First-principles data

* pristine (101̄0)-oriented slab of wurtzite-phase ZnO, surface Zn atom (bonded to 3 O, and to F of the adsorbate; 1.0 Å below the adsorbate-free surface's top heavy atom; Zn-O 1.92 to 1.97 Å, Zn-adsorbate F 1.97 Å) beside the adsorbed product of the step WF5* → WF4* + F* (earlier: WF6 dissociates at its bond to F), coverage 0.75 per nm²: PBEsol ΔSCF on r2SCAN+rVV10 geometries (remark: its lab check passed, but had no case like this; the product may have lower forms) Zn 2p3/2 BE shift from the substrate signal 0.75 eV